First-principles data

r2SCAN+rVV10 predicts that orthorhombic Bi2In2La5 (space group Cmce) has an electrons per atom (filled shells, In 5p) of 2.3, a band centre from the Fermi level (filled shells, In 5p) of -1.15 eV, an electrons per atom (filled shells, Bi 6s) of 1.6, a band centre from the Fermi level (filled shells, Bi 6s) of -10.79 eV, an electrons per atom (filled shells, Bi 6p) of 3.7 and a band centre from the Fermi level (filled shells, Bi 6p) of -2.36 eV.